[rev-vdW-DF2] OH-terminated α-cristobalite SiO2(101) with 4.9 single Si-OH groups per nm², band of the antisymmetric C-H stretch of CH2 bonded to C and N (one mode per cell) at the reacting site after the step O-H* + Hf(NEt2)4 → O-Hf(NEt2)3* + HNEt2, slab model with a cell area of 1.6 nm² (remark: the product may have lower forms): mean length of the stretching bonds = 1.104 Å